| Crystal | Symmetry | System | Theory | Result |
|---|---|---|---|---|
| pair of neutral Ni and La atoms in vacuum | - | different orbitals for different spins, lowest state found | scalar-relativistic r2SCAN | expectation value of S² (1.3 Å apart) 0.78; expectation value of S² (1.4 Å apart) 0.79; expectation value of S² (1.5 Å apart) 0.80; expectation value of S² (1.6 Å apart) 0.79; expectation value of S² (1.8 Å apart) 0.78; expectation value of S² (2 Å apart) 0.76 |
| Sc2RuIn | P4/mmm | r2SCAN structure | r2SCAN with spin–orbit coupling | product ρλ of resistivity and mean free path (constant mean free path, along a) 23.9 ×10⁻¹⁶ Ω m²; product ρλ of resistivity and mean free path (constant mean free path, along c) 12.4 ×10⁻¹⁶ Ω m²; product ρλ of resistivity and mean free path (constant mean free path, from the conductivity's mean over directions) 18.3 ×10⁻¹⁶ Ω m² |